First-principles data

We ran GW (G0W0@HSE06) on triclinic SbSe11Cl6 (space group No. 1) (closely spaced dopants) (remark: doubtful: the cells may differ in a second way, such as a distortion that only some of them made, so their differences needn't come from the stated change) and found that its theoretical widest band gap in the vicinity of the Fermi level is 1.339 eV and its theoretical energy gap between occupied and unoccupied states is 1.339 eV.
We ran r²SCAN on Zn replacing Ag (ZnAg) in trigonal ScAgSe2 (space group No. 164) (1/9 substitution) and found that its theoretical widest band gap in the vicinity of the Fermi level is 0.709 eV and its theoretical energy gap between occupied and unoccupied states is 0.000 eV.